crystal, system, theory, remark, quadrupole coupling C_Q of ¹⁷O [MHz], field-gradient asymmetry η
amorphous InGaZnO4 of low density (5.53 g/cm³), "O atom (neighbours Ga at 1.82 Å (which has 4 O), Zn at 1.99 Å (5 O), In at 2.09 Å (5 O); 2.48 Å from the defect) at an O vacancy holding one H (charge +1; as H on metal; the missing O was bonded to 1 In and 2 Ga; nearest metals Ga at 1.7 Å, In at 2.2 Å, Ga at 2.5 Å, Zn at 3.0 Å and Ga at 3.5 Å)", r2SCAN meta-GGA, such values missed their lab check; a learned potential made the glass, 5.46, 0.49